Calculated properties

At the r²SCAN level, the (10-10) surface of YbZnPb in P63mc (8.1 Å film) shows a work function of 4.23 eV.
At the GAM level, the (11-20) surface of TiTaZnC in R3m (9.2 Å film) shows a work function of 3.24 eV.
At the MGGAC level, the (110) facet of Heusler MgPd2Sb (6.8 Å thick film) shows a work function of 4.58 eV.
According to MGGAC, the (100) surface of Sc2Co2Zn in Immm (9.8 Å film) has a work function of 3.96 eV.
At the HSE06 level, a (001) film of Au2Ag8Zn (about 12 Å thick (on the ordered crystal's own axes), with Mg for the outermost Ag) shows a work function of 3.59 eV.
At the HSE06 level, a (100) film of Ca1 Ru1 Sn1 (roughly 9 angstroms thick, using the ordered phase's crystallographic axes, outermost calcium atoms replaced by yttrium) shows a work function of 3.82 eV.
At the HSE06 level, the (11-20) facet of Al1 Pd2 Sr1 in R-3m (8.7 Å thick film) shows a work function of 3.47 eV.
According to r²SCAN, the (110) facet of Ir3 Sc2 Y1 in P4/mmm (9.2 Å thick film) has a work function of 4.01 eV.
According to SOGGA, the (100) facet of Ir2 La2 P3 Pt2 in I-4m2 (6.1 Å thick film) has a work function of 3.97 eV.
According to vdW-DF2, the (110) facet of Pd4 Pt4 Zn1 in I4/mmm (11.6 Å thick film) has a work function of 5.63 eV.
According to LDA, the (010) facet of Co1 Ga2 Mg1 in P21/c (10.7 Å thick film) has a work function of 4.74 eV.
At the r2SCAN+SOC level, the (110) facet of Pt1 Rh1 in I41/amd (9.5 Å thick film) shows a work function of 4.97 eV.